DFT results

La2CoIr3As4 (P-4m2) by r2SCAN -> electrons per atom (filled shells, Ir 5d) 8.0, band centre from the Fermi level (filled shells, Ir 5d) -3.12 eV, electrons per atom (filled shells, As 4s) 1.5, band centre from the Fermi level (filled shells, As 4s) -12.06 eV, electrons per atom (filled shells, As 4p) 3.5, band centre from the Fermi level (filled shells, As 4p) -4.54 eV